Computed values

ωB97X-D3(BJ) predicts that the saddle point for the gas-phase SiH₂Cl₂ + O → SiHCl₂ + OH abstraction reaction (triplet path) has a magnitude of the imaginary frequency of 648 cm-1, a total Hirshfeld charge on the first reactant's atoms of 0.10 e and a net spin population on the first reactant's atoms of 0.38. ωB97X-D3(BJ) gives the activated complex in the gas-phase reaction between MoOF₄ and HOSiH₂OSiH₂OH yielding MoO(OSiH₂OSiH₂OH)F₃ and HF (singlet path; path: proton relay through the neighboring OH; second reactant: a molecular model of a pair of neighbouring silanols; surface modeled: silica) a magnitude of the imaginary frequency of 666 cm-1 and a total Hirshfeld charge on the first reactant's atoms of -0.15 e. ωB97X-D3(BJ) predicts that the transition state of the gas-phase ligand exchange Ir(acac)(CO)2 + Si2H6 → IrH(CO)2 + CH3C(O)CHC(CH3)OSiH2SiH3 (singlet path, step 2 of 2; acac: acetylacetonate) has a magnitude of the imaginary frequency of 202 cm-1, a Ir-Si distance (additional bond between the two reactants) of 2.49 Å, a Ir-Si Mayer bond order (additional bond between the two reactants) of 0.67 and a total Hirshfeld charge on the first reactant's atoms of 0.13 e. ωB97X-D3(BJ) gives the transition state of the gas-phase ligand exchange NbCl5 + AlH3 → NbHCl4 + AlH2Cl (singlet path, step 2 of 2) a magnitude of the imaginary frequency of 172 cm-1, a Nb-Al distance (additional bond between the two reactants) of 3.11 Å, a Nb-Al Mayer bond order (additional bond between the two reactants) of 0.21, a Cl-Al distance (additional bond between the two reactants) of 2.73 Å, a Cl-Al Mayer bond order (additional bond between the two reactants) of 0.23 and a total Hirshfeld charge on the first reactant's atoms of 0.06 e. ωB97X-D3(BJ) predicts that the transition state of the gas-phase abstraction TiF4 + SiCl3 → TiF3 + SiCl3F (doublet path) has a magnitude of the imaginary frequency of 198 cm-1, a Ti-Si distance (additional bond between the two reactants) of 2.72 Å, a Ti-Si Mayer bond order (additional bond between the two reactants) of 0.44, a total Hirshfeld charge on the first reactant's atoms of -0.13 e and a net spin population on the first reactant's atoms of 0.47. ωB97X-V predicts that the transition state of the gas-phase reaction MoOF4 + SiF(OSiH3)3 → Mo(OSi(OSiH3)3)F5 (singlet path; second reactant: a molecular model of a fluoride; surface modeled: silica) has a magnitude of the imaginary frequency of 143 cm-1 and a total Hirshfeld charge on the first reactant's atoms of 0.07 e. ωB97X-D3(BJ) gives the gas-phase abstraction TS connecting the reactants SiBr₄ + SiH₃ to the products SiBr₃ + SiH₃Br (doublet path) a magnitude of the imaginary frequency of 258 cm-1, a total Hirshfeld charge on the first reactant's atoms of -0.08 e and a net spin population on the first reactant's atoms of 0.51. ωB97X-D3(BJ) gives the transition state of the gas-phase ligand exchange Ir(acac)(CO)2 + AlCl3 → IrCl(CO)2 + Al(acac)Cl2 (singlet path, step 2 of 2; acac: acetylacetonate) a magnitude of the imaginary frequency of 28 cm-1 and a total Hirshfeld charge on the first reactant's atoms of 0.26 e. ωB97X-D3(BJ) gives the transition state of the gas-phase abstraction TaH3Cp2 + H → TaH2Cp2 + H2 (doublet path) a magnitude of the imaginary frequency of 251 cm-1, a total Hirshfeld charge on the first reactant's atoms of 0.00 e and a net spin population on the first reactant's atoms of 0.14. ωB97X-D3(BJ) predicts that the transition state of the gas-phase oxidative addition WCp2 + H2O → WHCp2(OH) (singlet path) has a magnitude of the imaginary frequency of 1338 cm-1 and a total Hirshfeld charge on the first reactant's atoms of 0.08 e. ωB97X-D3(BJ) gives the transition state of the gas-phase reaction RuO4 + SiH3OH → RuO3(OSiH3)(OH) (singlet path; second reactant: a molecular model of a lone silanol, in its smallest model; surface modeled: silica) a magnitude of the imaginary frequency of 1030 cm-1 and a total Hirshfeld charge on the first reactant's atoms of 0.15 e. ωB97X-D3(BJ) gives the transition state for SiCl(CH₃)₃ + Si(OOH)(OSiH₃)₃ → Si(CH₃)₃(OOSi(OSiH₃)₃) + HCl in the gas phase (singlet path; second reactant: a molecular model of a hydroperoxide; surface modeled: silica) a magnitude of the imaginary frequency of 145 cm-1 and a total Hirshfeld charge on the first reactant's atoms of -0.16 e. ωB97X-D3(BJ) predicts that the transition state of the gas-phase abstraction Rh(Me-amd)(CO)2 + OH → Rh(CH3NC(CH2)NCH3)(CO)2 + H2O (doublet path; Me-amd: N,N'-dimethylacetamidinate) has a magnitude of the imaginary frequency of 1346 cm-1, a Rh-O distance (additional bond between the two reactants) of 2.27 Å, a Rh-O Mayer bond order (additional bond between the two reactants) of 0.47, a total Hirshfeld charge on the first reactant's atoms of 0.19 e and a net spin population on the first reactant's atoms of 0.84. ωB97X-V gives the transition state of the gas-phase insertion WF6 + SiF2 → W(SiF3)F5 (singlet path) a magnitude of the imaginary frequency of 192 cm-1 and a total Hirshfeld charge on the first reactant's atoms of 0.03 e. ωB97X-D3(BJ) gives the transition state of the gas-phase reaction Al(CH3CH(CH3)O)(CH3)2 + Si(NH2)4 → Al(CH3CH(CH3)O)(CH3)(NH2) + Si(CH3)(NH2)3 (singlet path; second reactant: a molecular model of an amino group; surface modeled: silicon nitride) (remark: another of the model's groups binds in the highest saddle, which may lie too low) a magnitude of the imaginary frequency of 217 cm-1, a Al-Si distance (additional bond between the two reactants) of 2.59 Å, a Al-Si Mayer bond order (additional bond between the two reactants) of 0.15, a Al-N distance (additional bond between the two reactants) of 2.07 Å, a Al-N Mayer bond order (additional bond between the two reactants) of 0.52 and a total Hirshfeld charge on the first reactant's atoms of -0.32 e. ωB97X-D3(BJ) gives the gas-phase transition state leading from RhCl(PF₃)₂ and CH₄ to the oxidative-addition product RhH(CH₃)Cl(PF₃)₂ (singlet path) a magnitude of the imaginary frequency of 693 cm-1 and a total Hirshfeld charge on the first reactant's atoms of 0.04 e. ωB97X-D3(BJ) gives the transition state for the gas-phase silylation reaction TiBr₄ + SiHCl₃ → Ti(SiCl₃)Br₃ + HBr (singlet path) a magnitude of the imaginary frequency of 643 cm-1 and a total Hirshfeld charge on the first reactant's atoms of 0.08 e. ωB97X-D3(BJ) predicts that the transition structure for formation of SiH₂ClN(CH₃)₂ and SiHCl₃ via gas-phase ligand exchange of SiH₃N(CH₃)₂ with SiCl₄ (singlet path) has a magnitude of the imaginary frequency of 140 cm-1 and a total Hirshfeld charge on the first reactant's atoms of 0.10 e. ωB97X-D3(BJ) gives the transition state (TS) for gas-phase formation of Hf(N(SiH₃)₂)Cl₃ and HCl from HfCl₄ and SiH₃NHSiH₃ (singlet path; second reactant: a molecular model of an imide bridge; surface modeled: silicon nitride) (remark: another of the model's groups binds in the highest saddle, which may lie too low) a magnitude of the imaginary frequency of 187 cm-1, a Hf-Si distance (additional bond between the two reactants) of 2.93 Å, a Hf-Si Mayer bond order (additional bond between the two reactants) of 0.19, a Hf-H distance (additional bond between the two reactants) of 2.41 Å, a Hf-H Mayer bond order (additional bond between the two reactants) of 0.15 and a total Hirshfeld charge on the first reactant's atoms of -0.01 e. ωB97X-D3(BJ) predicts that the gas-phase TS for protolytic formation of MoO₂(NH₂NH)Br from MoO₂Br₂ and N₂H₄ with release of HBr (singlet path, step 1 of 2) has a magnitude of the imaginary frequency of 29 cm-1, a Br-H distance (additional bond between the two reactants) of 2.13 Å, a Br-H Mayer bond order (additional bond between the two reactants) of 0.25 and a total Hirshfeld charge on the first reactant's atoms of -0.38 e. ωB97X-D3(BJ) gives the transition state of the gas-phase ligand exchange SiH3N(CH3)2 + AlH(CH3)2 → SiH4 + Al(N(CH3)2)(CH3)2 (singlet path) a magnitude of the imaginary frequency of 187 cm-1, a Si-Al distance (additional bond between the two reactants) of 2.72 Å, a Si-Al Mayer bond order (additional bond between the two reactants) of 0.23 and a total Hirshfeld charge on the first reactant's atoms of -0.01 e. ωB97X-D3(BJ) predicts that the activated complex in the gas-phase reaction between CH₃CH₂SH and SiH(OSiH₃)₃ yielding H₂ and Si(OSiH₃)₃(SCH₂CH₃) (singlet path; second reactant: a molecular model of a hydride; surface modeled: silica) has a magnitude of the imaginary frequency of 1298 cm-1, a H-Si distance (additional bond between the two reactants) of 1.92 Å, a H-Si Mayer bond order (additional bond between the two reactants) of 0.14 and a total Hirshfeld charge on the first reactant's atoms of 0.19 e. ωB97X-D3(BJ) predicts that the transition state of the gas-phase abstraction AlH(CH3)2 + OH → AlH(CH2)(CH3) + H2O (doublet path) has a magnitude of the imaginary frequency of 1258 cm-1, a Al-O distance (additional bond between the two reactants) of 1.89 Å, a Al-O Mayer bond order (additional bond between the two reactants) of 0.65, a total Hirshfeld charge on the first reactant's atoms of 0.10 e and a net spin population on the first reactant's atoms of 0.94. ωB97X-D3(BJ) gives the transition state of the gas-phase reaction Mo(cyclo[CH2CHCHCHCHCHCH])(CO)2 + HOSiH2OSiH2OH → MoH(cyclo[CH2CHCHCHCHCHCH])(OSiH2OSiH2OH)(CO)2 (singlet path; second reactant: a molecular model of a pair of neighbouring silanols; surface modeled: silica) a magnitude of the imaginary frequency of 1170 cm-1 and a total Hirshfeld charge on the first reactant's atoms of 0.28 e.